First-principles data

| compound | space group | case | functional | remark | result |
|---|---|---|---|---|---|
| AlN | - | Y(Al)-Zr(Al) complex, charge 0, spin 1/2, about Cs symmetry, nucleus: N with 2 Al at 1.82 Å, 1 Zr at 2.14 Å and 1 Y at 2.17 Å, 2.14 Å from the atom with the most spin | DD-PBE0 on HSE06 geometries | - | isotropic ¹⁴N hyperfine coupling a -2.35 MHz; axial ¹⁴N hyperfine coupling b (A∥ = a + 2b) 2.29 MHz; quadrupole coupling eQVzz/h of ¹⁴N -1.22 MHz; net spin on the atom (in its Voronoi cell) 0.070 electrons |
| wurtzite GaN | P63mc | Cd on Ga's site next to In on Ga's site, charge +1, spin 1, about C1 symmetry, nucleus: N with 3 Ga at 1.94 to 1.96 Å and 1 Cd at 2.19 Å, with the most spin | PBEsol on HSE06 geometries | - | isotropic ¹⁴N hyperfine coupling a 3.34 MHz; axial ¹⁴N hyperfine coupling b (A∥ = a + 2b) 4.36 MHz; quadrupole coupling eQVzz/h of ¹⁴N 0.63 MHz; net spin on the atom (in its Voronoi cell) 0.227 electrons |
| β-Si3N4 | P63/m | Hf(Si)-Si(N) complex, charge -2, spin 1/2, on the N site with 3 Si at a mean 1.74 Å, about C1 symmetry, nucleus: N with 3 Si at 1.74 to 1.75 Å, 2.79 Å from the atom with the most spin | HSE06 | - | isotropic ¹⁴N hyperfine coupling a 11.1 MHz; axial ¹⁴N hyperfine coupling b (A∥ = a + 2b) 2.09 MHz; quadrupole coupling eQVzz/h of ¹⁴N -2.38 MHz; field-gradient asymmetry η 0.11; net spin on the atom (in its Voronoi cell) 0.048 electrons; net s spin on the atom (in its PAW sphere) 0.004 electrons |
| BN | F-43m | Cu on B's site, charge 0, spin 1, about C2v symmetry, nucleus: N with 3 B at 1.53 to 1.54 Å and 1 Cu at 1.82 Å, 1.82 Å from the atom with the most spin, mean of 2 alike | r2SCAN on HSE06 geometries | in a test radical the isotropic part was over 25% off the all-electron value | isotropic ¹⁴N hyperfine coupling a 13.5 MHz; axial ¹⁴N hyperfine coupling b (A∥ = a + 2b) 8.66 MHz |